Calculated properties

formula; symmetry; system; theory; remark; result
one Pd atom on free-standing monolayer 1T-SnS2 with one S vacancy in the upper face; -; where it lands from above, in a periodic sheet of 47 atoms; r²SCAN+rVV10; -; "E_HOMO − E_vac (atom side) -6.54 eV; LUMO energy relative to the vacuum level on the atom's side -4.94 eV"
GeSi3; P-4m2, #115; calcium at the silicon position (Ca_{Si}), chemically ordered alloy, 2g lattice site, coordination shell of 2 Si and 2 Ge with mean radius 2.38 Å; DD-RSH-CAM; "may be too deep; a charge may not be stable; this method missed its lab check"; "(1-/2-) charge transition level above the VBM 0.76 eV; (1-/2-) charge transition level below the CBM 0.14 eV"